Within DFT-PBEsol, K on C's site in 4H-SiC (P63mc) (4H polytype, hexagonal (h) C site, charge +1, 2 unpaired electrons) (remark: from a small supercell, whose images affect the defect strongly) is found to have a distance between K and its 4 nearest Si neighbours of 2.63 Å.